[DFT (PBE)] WCr₃O₈ (No. 65), neutral V_{Cr} (site 1 of 2), cell size N_atoms = 24 (remark: doubtful: the average over energy may be far from the value at the Fermi level itself, and can even change the other way): spin polarisation near the Fermi level = 90.65 %
[DFT (PBEsol)] MoPt2-type VNi₂(0 1 0), 7.1 Å thick: work function = 4.13 eV
[vdW-DF-cx] famatinite Cu3SbS4 (I-42m): density of states within about 0.4 eV of the Fermi level = 0.280 states/eV per atom
[DFT (PBEsol)] Si2CGe (R3m): density of states within about 0.4 eV of the Fermi level = 0.222 states/eV per atom